Simulation summary

| Crystal | Symmetry | Theory | Result |
|---|---|---|---|
| Hf3Cu4Ge4 | Immm | DFT-r2SCAN | cell volume per atom 15.4 Å3/atom |
| C11H14Cl3NO6 | P21 | DFT-HSE06 | calculated lowest direct bandgap 5.51 eV; calculated band gap in the presence of spin-orbit coupling 5.49 eV |
| orthorhombic RbTiCl$_{5}$ | Imm2, orthorhombic | r2SCAN+rVV10 | shortest Ti–Cl bond length 2.21 Å; shortest Rb–Cl bond length 3.24 Å |
| monoclinic Ba$_{3}$Sn$_{2}$VO$_{9}$ | C2/m, monoclinic | r2SCAN+U | total magnetic moment per atom 0.00 μ_B/atom |
| cubic MnFe$_{15}$ | Pm-3m, cubic | DFT-r2SCAN | real part of the dielectric constant at a wavelength of 633 nm -5.9; ε$_{2}$ at 633 nm 19 |
| Sc2Pd4Sn3 | P-3m1 | DFT-r2SCAN | unscreened free-carrier plasma energy ħω_p 3.65 eV; smallest principal value of unscreened ħω_p 3.24 eV; energy of the lowest plasmon mode 13.14 eV; plasmonic quality factor −ε$_{1}$/ε$_{2}$ at 633 nm 0.18; α$_{s}$ (opaque sample) 42 %; T$_{vis}$ of a 10 nm film 35 % |
| hexagonal Ni$_{3}$RuIr$_{3}$ | P6$_{3}$/m, hexagonal | DFT-r2SCAN | density of states at the Fermi energy 1.18 per eV per atom |
| monoclinic Ca$_{3}$Pu$_{2}$TaN$_{6}$ | C2/m, monoclinic | DFT-r2SCAN | Ca 3d PDOS at E$_{F}$ (states/eV/Ca atom) 0.098; Pu 6d PDOS at E$_{F}$ (states/eV/Pu atom) 0.093; Pu 5f PDOS at E$_{F}$ (states/eV/Pu atom) 1.55; Ta 5d PDOS at E$_{F}$ (states/eV/Ta atom) 0.15; N 2p PDOS at E$_{F}$ (states/eV/N atom) 0.040 |